[r2SCAN meta-GGA] B2NP in Pmc21: hole effective mass mh* harmonically averaged over directions = 0.304 m0
[SOGGA11] IrSnS in P21/c (remark: doubtful): hole effective mass mh* harmonically averaged over directions = 0.425 m0
[DFT-LDA] tetragonal Al2InN4Y in I-4, no. 82 (remark: doubtful): hole effective mass mh* harmonically averaged over directions = 1.351 m0
[r2SCAN meta-GGA] cubic Cs2H6Sn in Fm-3m, no. 225: hole effective mass mh* harmonically averaged over directions = 1.467 m0
[r2SCAN meta-GGA] monoclinic AsIn3P2Te3Zn3 in Cm, no. 8: hole effective mass mh* harmonically averaged over directions = 0.205 m0, maximum zone-centre phonon frequency ω_max of the modelled cell = 326.9 cm⁻¹, mixing enthalpy with respect to R3m ZnInAsTe and R3m ZnInPTe = 0.029 meV/atom
[optB88-vdW] monoclinic HfPt2S2Se4 in Cm, no. 8: hole effective mass mh* harmonically averaged over directions = 0.818 m0
[DFT-LDA] tetragonal Be2MgSe4Zn in I-4, no. 82: hole effective mass mh* harmonically averaged over directions = 0.365 m0, Hill shear modulus = 33.96 GPa, Hill-averaged Young's modulus = 87.85 GPa, maximum zone-centre phonon frequency ω_max of the modelled cell = 527.9 cm⁻¹, mixing enthalpy with respect to I-42d MgBeSe2 and I-42d ZnBeSe2 = 7.321 meV/atom, Poisson's ratio (Voigt–Reuss–Hill average) = 0.294
[TASK] orthorhombic Cs2Se3Ti in Cmcm, no. 63 (remark: doubtful): hole effective mass mh* harmonically averaged over directions = 0.597 m0
[BEEF-vdW] monoclinic CdP4Zn in Pc, no. 7: hole effective mass mh* harmonically averaged over directions = 0.610 m0, maximum zone-centre phonon frequency ω_max of the modelled cell = 452.1 cm⁻¹, mixing enthalpy with respect to Pna21 CdP2 and Pna21 ZnP2 = 15.51 meV/atom
[DFT (PBEsol)] orthorhombic LaNaPbSeTe2 in Cmcm, no. 63: hole effective mass mh* harmonically averaged over directions = 0.591 m0
[BEEF-vdW] monoclinic Ag2PbSSiTe3 in Cm, no. 8: hole effective mass mh* harmonically averaged over directions = 0.474 m0
[BEEF-vdW] Cd3Sc3P3SeS2 in Cm (remark: doubtful): hole effective mass mh* harmonically averaged over directions = 2.025 m0